Computed values

When Ag2LiSbS4 [I-4] (-0.5% uniaxial strain along [110]) is calculated with SOGGA11, the energy relative to the unstrained cell is 0.148 meV/atom and the uniaxial stress, positive in tension is -0.199 GPa.
When IrSr2H5 [I4mm] (+1.2% uniaxial strain along [001]) is calculated with HSE, the calculated smallest direct gap is 1.274 eV, the energy relative to the unstrained cell is 0.539 meV/atom and the uniaxial stress, positive in tension is 1.034 GPa.